Computed values

amorphous InGaZnO4 with a low mass density of 5.53 g cm⁻³, O atom (bonded to 2 In and 1 Zn; 3.95 Å from the defect) at an O vacancy holding two H (charge +2; as one H on metal and a hydroxyl; the missing O was bonded to 2 In and 1 Zn; nearest metals In at 2.1 Å, In at 2.1 Å, Zn at 2.6 Å, Zn at 3.6 Å and Zn at 3.6 Å)
functional: HSE06 on r2SCAN geometries
remark: such values missed their lab check; a learned potential made the glass
quadrupole coupling C_Q of ¹⁷O: 5.30 MHz

hydroxylated α-cristobalite SiO2(101) with 4.9 single silanols per nm², reaction O-Hf(C5H5)(NMe2)2* + H2 → O-HfH(C5H5)(NMe2)* + HNMe2 (co-reactant's ligand exchange; following O-H* + HfCp(NMe2)3 → O-Hf(C5H5)(NMe2)2* + HNMe2; the grafted Hf is bonded to one O of the surface), periodic surface cell, 1.63 nm²
functional: transition-state theory on r2SCAN+rVV10
remark: this method missed its lab check on barriers; a lower path may exist
log10 of the rate of crossing the barrier in s⁻¹ (from the gas at 1 Torr, per free site, 100 °C): -10.2
log10 of the rate of crossing the barrier in s⁻¹ (from the gas at 1 Torr, per free site, 200 °C): -7.2
log10 of the rate of crossing the barrier in s⁻¹ (from the gas at 1 Torr, per free site, 300 °C): -5.3
log10 of the rate of crossing the barrier in s⁻¹ (from the gas at 1 Torr, per free site, 400 °C): -3.9